DFT results

| formula | symmetry | case | theory | result |
|---|---|---|---|---|
| trigonal LuY5Cu6Ge6 | P3m1 | without spin polarization | r²SCAN+rVV10 | density 7.13 g/cm³; cohesive energy 4.96 eV/atom; states at Fermi level 0.208 per eV per atom |
| tetragonal CaY6Co7C7 | P4_2/mmc | - | r²SCAN | density 5.49 g/cm³; energy above competing phases 35 meV/atom; cohesive energy 5.69 eV/atom; states at Fermi level 0.48 per eV per atom |